At the r2SCAN+rVV10 level, the Si_Mo-V_S defect pair in a free-standing 2H-MoS₂ monolayer shows a preferred charge state when the Fermi level lies at the middle of the band gap of 0.00 e.
According to r2SCAN+rVV10 on rev-vdW-DF2 geometries, an ordered monolayer of the alkyne C8H6 (R-C≡CH → RCC* + ½ H2, R = phenyl) on clean Al(111) single-crystal surface (Γ = 4.84 molecules nm⁻², 2/cell) (remark: not checked against measurements; a thicker slab binds a little more weakly) has a monolayer formation energy per molecule from the uncoated substrate and the vapor (negative values favorable) of -0.91 eV.
According to r²SCAN, Ge on Si's site in IrSi (Pnma) (rich limits set by the pure elements or spontaneous vacancies, ignoring other compounds) (remark: not checked against measurements) has a Ge impurity formation energy in the Ir-rich limit, referenced to bulk Ge of -0.66 eV and a Ge impurity formation energy in the Si-rich limit, referenced to bulk Ge of 0.80 eV.
At the r2SCAN+rVV10//rev-vdW-DF2 level, the reaction Hf(N(CH3)2)(NH2)(Cp)* → Hf(N(CH3)2)Cp(NH)* + H* on Hf/N-terminated HfN(100) (remark: the same calculation in rev-vdW-DF2 missed its lab check; the barrier may be too low, as DFT didn't follow the whole path) shows an E_a from the adsorbed reactant of 0.81 eV.
At the r²SCAN level, a Zn atom (with a share of the trapped electrons; neighbours O at 1.90 and 2.05 Å; nearest metal Zn at 2.39 Å; 1.72 Å from the defect) at an O vacancy (charge 0; the missing O was bonded to 1 In and 3 Zn; nearest metals Zn at 1.7 Å, Zn at 1.8 Å, In at 2.2 Å, Zn at 2.7 Å and In at 3.0 Å) in amorphous In-Zn-O with In:Zn = 1:2 (remark: such values missed their lab check; a learned potential made the glass; it may ionize in a larger cell; includes a lasting rearrangement of the glass) shows a ⁶⁷Zn quadrupole coupling constant (C_Q) of 38.7 MHz and a η_Q of 0.82.
According to rev-vdW-DF2//r2SCAN+rVV10, the reaction HCl(g) → Cl(surface) + 1/2 H2(g) on Cl adsorbed on clean GaAs(110), coverage 3.0 nm⁻² (1.35 nm² surface cell) (remark: r2SCAN+rVV10 missed its lab check on metals; a rebuilt layer, which a real surface needn't reach) has an avg. reaction energy, zero to current coverage of -1.00 eV.
According to rev-vdW-DF2, a bilayer of HfSSe (Se-Hf-S from the bottom) on SnS2 midway between AbC AcB and AbC BaC stacking (sites lettered from the bottom, anions in capitals, strained to a common lattice) (remark: not checked against measurements) has a change in electrostatic potential from the bottom vacuum to the top vacuum of 51.1 mV.
At the PBEsol on rescaled r2SCAN geometries level, an unsupported Ø 0.45 nm nanowire with [111] axial orientation, made of OsAl (Pm-3m) (6-atom Al₃Os₃ repeat unit, axial transport at 300 K) (remark: not checked against measurements) shows a ballistic quantum conductance at ΔE_F = -0.2 eV of 3.96 G₀, a ballistic quantum conductance at ΔE_F = -0.1 eV of 4.00 G₀, a ballistic quantum conductance at ΔE_F = +0.1 eV of 3.99 G₀ and a ballistic quantum conductance at ΔE_F = +0.2 eV of 3.96 G₀.
At the RPBE + harmonic transition-state theory on rescaled r2SCAN geometries and vibrations level, one boron atom introduced into the amorphous TaN structure (avg. over cells, w/o tunneling) (remark: not checked against measurements; the glass itself settled at a site, which makes this unsure; a most stable site has a host atom moved to another place, and a lower one may have been missed; for H in metallic glasses such barriers are mostly above the measured ones; a learned potential made the glass; may be off by several orders of magnitude) shows a common logarithm of the diffusion coefficient D (m² s⁻¹) at 25 °C of -58.2, a common logarithm of the diffusion coefficient D (m² s⁻¹) at 100 °C of -47.8 and a common logarithm of the diffusion coefficient D (m² s⁻¹) at 400 °C of -29.4.
At the transition-state theory on PBEsol level, a single P adatom on Ru(10-10) (remark: the same calculation in r2SCAN+rVV10 missed its lab check on barriers) shows a jump rate per path along the easiest diffusion direction at 25 °C of 17 s⁻¹, a jump rate per path along the easiest diffusion direction at 100 °C of 3400 s⁻¹, a jump rate per path along the easiest diffusion direction at 250 °C of 1.5e+06 s⁻¹ and a jump rate per path along the easiest diffusion direction at 400 °C of 4.2e+07 s⁻¹.
At the LAK on r2SCAN geometries level, an O atom (bonded to 2 In and 1 Ga; 3.31 Å from the defect) at interstitial H (charge +1; as a hydroxyl; nearest metals In at 2.4 Å, Zn at 2.5 Å, In at 2.6 Å, In at 2.7 Å and In at 3.0 Å) in amorphous InGaZnO_x (In/Ga/Zn molar ratio 5/1/6) (remark: such values missed their lab check; a learned potential made the glass; the sign means little, as η is near 1) shows a nuclear quadrupole coupling constant C_Q of ¹⁷O of 4.94 MHz.
According to r²SCAN, a vacancy on the O sublattice next to substitutional Si on the Hf site (V(O)–Si(Hf)) in monoclinic hafnium(IV) oxide (P2₁/c) (3-coordinate O site, mean O–Hf bond length 2.08 Å, spin-only moments 1 μB (charge +1) and 0 μB (charge 0), charge 0 in a higher-lying local minimum) (remark: one charge is never the lowest (negative U); such barriers missed their lab check, and real ones can be far lower) has a height of the crossing point above the initial-state minimum in the configuration coordinate diagram, electron capture at q = +1 of 0.02 eV and a Marcus electron-capture barrier, q = +1 of 0.06 eV.
At the transition-state theory on RPBE//r2SCAN+rVV10 level, the etch step (*N)2SiF2 + HCl(g) → (*N)SiClF2 + *NH (HCl breaking the Si-N back bond; once the site has reacted with 1 HF) on a-Si₃N₄ with 4.3 NH₂/nm² and 4.3 NH/nm² (Si center, neighbors before reaction F (1.59 Å), F (1.61 Å), N (1.73 Å) and N (1.75 Å), scission of the 1.73 Å bond, 1.16 nm² cell) (remark: r2SCAN+rVV10 missed its lab check on barriers; a higher saddle may lie on the way; a proton is already shared or passed in the adsorbed state; its edge-sharing tetrahedra may be unusually reactive; one patch of a glass that a learned potential made; one site of one small amorphous model; the surface is metastable, as it has a lower form) shows a decadic logarithm of the barrier-crossing rate constant in s⁻¹ from the adsorbed state at 25 °C of -18.5 and a decadic logarithm of the barrier-crossing rate constant in s⁻¹ from the adsorbed state at 250 °C of -5.4.
According to ωB97M-V//r2SCAN+rVV10, the reaction Mg(SCH3)* + F* → Mg vacancy + MgF(SCH3)(g) at a top Mg atom (originally bonded to 5 F) on MgF₂(110) slab (1.58 nm² surface cell) (remark: not checked against measurements) has a desorption energy of the volatile etch product of 5.37 eV.
According to r2SCAN molecular dynamics, the recoil ejection of Cu from the surface of clean Cu(111) surface after addition of 13.7 O/nm² (surface-normal outward recoil, E_r = 7.974 eV, Cu with 4 Cu-Cu / 2 Cu-O bonds to the surface, 0.93 Å below the topmost atom, lateral cell 0.66 nm², 0 K, one trajectory) has a perpendicular kinetic energy E_⊥ of Cu at 97.8 fs of 1.81 eV, a perpendicular kinetic energy E_⊥ of Cu at 121.79 fs of 1.29 eV, a perpendicular kinetic energy E_⊥ of Cu at 148.79 fs of 1.02 eV and a perpendicular kinetic energy E_⊥ of Cu at 175.79 fs of 0.89 eV.
At the optB88-vdW//rev-vdW-DF2 level, a single Cl atom bound to the Si-terminated tetragonal MoSi₂(112) slab already carrying 6.5 Br adatoms per nm² (surface cell area 1.24 nm²) (remark: the same calculation in rev-vdW-DF2 missed its lab check on clean surfaces; the surface itself rearranges; the layer has a lower arrangement that the search missed) shows an adsorption energy (negative values indicate binding) of -3.22 eV and a ΔE_ads relative to the clean surface (positive = weaker adsorption) of 0.55 eV.